PW91 gives ordered Sn₀.₃₇₅Si₀.₁₂₅Ge₀.₅ [P-43m, cubic] a density of states within about 0.4 eV of the Fermi level of 0.065 states/eV per atom and an energy of mixing from SiGe and SnGe in the F-43m structure of 29.67 meV/atom. PBEsol gives the (100) surface of CoCdAs [P4/nmm] (6.0 Å film) a net magnetic moment of 0.00 μB/atom. HSE06@PBE gives the (001) surface of GeSi2 [C2/m] (13.5 Å film, hydrogen-capped) a computed band gap of 1.37 eV. PBE predicts that SrH₂ [Fm-3m, cubic] has a highest zone-centre vibration of the computed cell of 999.9 cm⁻¹.